ordered Cd0.6Hg0.4S in Imm2, no. 44, -0.75% biaxial strain in the (001) plane by r²SCAN -> hole effective mass (harmonic mean over directions) 0.238 m0, strain energy per atom 0.462 meV per atom, avg. in-plane stress (+ = tension) -0.330 GPa
cubic potassium hexabromotellurate(IV) by GGA-PBEsol -> hole effective mass (harmonic mean over directions) 1.560 m0
hexagonal cadmium(II) selenide, +2.4% uniaxial strain along [1-100] by GGA-PBEsol -> hole effective mass (harmonic mean over directions) 0.159 m0, strain energy per atom 2.176 meV per atom, stress along the uniaxial loading direction (positive for tension) 1.058 GPa [observed: unstrained CdSe (P63mc): hole mass = 0.6 m_e]
InAs7O12 in P1 by HSE06+D3(BJ) (remark: doubtful) -> hole effective mass (harmonic mean over directions) 2.471 m0
calcium fluorotitanate (CaTiF6) in Fm-3m, no. 225, -1% biaxial strain in the (001) plane by r²SCAN (remark: doubtful) -> hole effective mass (harmonic mean over directions) 4.588 m0
Mg2AlBiO6 in R3, +0.8% biaxial strain in the (0001) plane by GGA-PBEsol (remark: doubtful) -> hole effective mass (harmonic mean over directions) 2.174 m0
SnB2TiO6 in R-3 by r²SCAN -> hole effective mass (harmonic mean over directions) 1.101 m0
CdSiP2 in I-42d by r²SCAN -> hole effective mass (harmonic mean over directions) 0.295 m0 [observed: hole mass = 0.7 m_e (chalcopyrite)]
C17H22B10 in P-1, no. 2 by DFT-LDA (remark: doubtful) -> hole effective mass (harmonic mean over directions) 4.794 m0
Ti3SrBa2O9 in Cm, no. 8, +1.5% shear strain between [001] and [100] by GGA-PBEsol (remark: doubtful) -> hole effective mass (harmonic mean over directions) 1.307 m0
Hf2PbBaO6 in Pmm2, no. 25, +4.5% shear strain between [001] and [010] by vdW-DF-cx (remark: doubtful) -> hole effective mass (harmonic mean over directions) 1.574 m0
CuSrSF in P4/nmm, no. 129 by r2SCAN+D3(BJ) (remark: doubtful) -> hole effective mass (harmonic mean over directions) 1.012 m0
C30H20 in P-1, no. 2 by rVV10 (remark: doubtful) -> hole effective mass (harmonic mean over directions) 7.591 m0
YAuO2 in P63/mmc, +1.5% uniaxial strain along [11-20] by SCAN -> hole effective mass (harmonic mean over directions) 0.725 m0, strain energy per atom 1.501 meV per atom, stress along the uniaxial loading direction (positive for tension) 2.051 GPa
Sc2SeTe2 in R3m, no. 160 by r2SCAN+rVV10 -> hole effective mass (harmonic mean over directions) 0.305 m0
SnMg3SeTe3 in R3m, no. 160 by r²SCAN -> hole effective mass (harmonic mean over directions) 0.448 m0